Computed values

r²SCAN+rVV10 run on (3 NH₂ + 1 NH₃) per 4 top Al atoms on AlN(0001), reaction N-H* + Ru(EtCp)(NC4H4) → N-Ru(NC4H4)* + EtCpH (Ru(EtCp)(NC4H4) = (ethylcyclopentadienyl)(pyrrolyl)ruthenium), 1.00 nm² supercell (remark: a structure isn't fully relaxed; the polar slab has an unscreened field) finished: length of the new Ru-N bond in the product = 2.02 Å